DFT results

An O atom (bonded to 1 In, 1 Ga and 1 Zn; 3.61 Å from the defect) at an O vacancy holding two H (charge 0; as two H on metals; the missing O was bonded to 1 Ga and 2 Zn; nearest metals Ga at 1.8 Å, Zn at 2.0 Å, Zn at 2.8 Å, In at 2.9 Å and Ga at 3.7 Å) in InGaZnO4 (amorphous, low density, 4.75 g/cm³) was studied in r²SCAN (remark: not checked against measurements; a learned potential made the glass; with the core hole its sign may differ), where its initial-state O 1s binding-energy shift (relative to its element's mean in the defect-free film) equals -0.40 eV and its initial-state O 1s binding-energy shift (relative to the same atom without the defect) equals 0.09 eV.